Calculated properties

[rev-vdW-DF2] α-cristobalite SiO2(101) with 4.9 single silanols per nm², band of the C-C stretch of CH3 bonded to C (mixed with the rock of CH3 bonded to C; one mode per cell) at the reacting site before the step O-Ru(EtCp)* + N2H4 → O-Ru(NHNH2)* + EtCpH (earlier: Ru(EtCp)(dmpd) binds at O-H and loses dmpd as Hdmpd; dmpd = 2,4-dimethylpentadienyl), 1.6 nm² cell (remark: not checked against measurements): infrared band strength per cell for out-of-plane polarisation = 0.0 km/mol